r2SCAN gives RbCaReO5 [Cmcm] a density of 4.90 g/cm³, an energy above competing phases of 17 meV/atom and a cohesive energy of 5.40 eV/atom. r2SCAN+U predicts that triclinic LiSr7Ta4V4O24 [#1] has a density of 6.53 g/cm³ and an energy above competing phases of 25 meV/atom. r2SCAN predicts that Ti4Co2Au2Zn [I4/mmm] has a density of 9.37 g/cm³, an energy above competing phases of 69 meV/atom, a cohesive energy of 4.41 eV/atom and a states at Fermi level of 0.38 per eV per atom. r2SCAN+rVV10 predicts that orthorhombic Ba2BeSiO2N2 [#36] has a density of 5.42 g/cm³, an energy above competing phases of 97 meV/atom and a cohesive energy of 5.67 eV/atom. r2SCAN gives Ti2AlGeSbTe [P-4m2] a density of 6.37 g/cm³, an energy above competing phases of 127 meV/atom, a cohesive energy of 4.10 eV/atom and a states at Fermi level of 0.51 per eV per atom. r2SCAN predicts that MgMoO4 [P-1] has a density of 3.90 g/cm³, an energy above competing phases of 10 meV/atom and a cohesive energy of 5.60 eV/atom. r2SCAN+rVV10 predicts that CsAgZrS3 [Cmcm] has a density of 4.74 g/cm³, an energy above competing phases of 33 meV/atom and a cohesive energy of 4.57 eV/atom. r2SCAN+rVV10 predicts that orthorhombic SrNb6O16 [#38] has a density of 5.08 g/cm³, an energy above competing phases of 22 meV/atom and a cohesive energy of 6.84 eV/atom.